Within r²SCAN, interstitial Be in ScHf3N2 (P-3m1) is found to have an E_b of one added Be atom of -0.71 eV, a relaxation volume of one Be interstitial of 8.6 Å3 and a net cell magnetic moment change ΔM for one added Be atom of 1.17 Bohr magnetons.
Within the study of a defect (r²SCAN+rVV10, against HSE06's band edges), an interstitial manganese atom in hexagonal tungsten diselenide (WSe2) (P63/mmc, #194) is found to have a defect formation energy (DFE) with E_F at the center of the band gap, under defect-favoring growth conditions of 2.74 eV and an interstitial E_f at E_F = E_g/2 (elemental chemical potential) of 1.80 eV.
orthorhombic Ti3NbC4 (Cmmm, #65) was studied in r²SCAN+rVV10, where its bulk modulus B equals 280 GPa.
Be3As2 (Ia-3) was studied in r²SCAN+rVV10, where its theoretical density equals 3.97 g/cm^3, its formation energy ΔE_cp relative to the most competing phases equals 44 meV/atom and its cohesive energy (E_coh) equals 3.70 eV/atom.